CN6Si4Y2 (P21/c) by r2SCAN shifted to the HSE06 gap => refractive index along the b axis at 589 nm 2.26, index of refraction at 589 nm almost perpendicular to the ab-plane 2.28, refractive index for 589 nm light polarised at an angle of 7° to the a-axis 2.28
BeCrS7Sm3 (P63) by r2SCAN shifted to the HSE06 gap => RI at 589 nm (polarization ⊥ c) 2.89, c-axis refractive index at 589 nm 3.03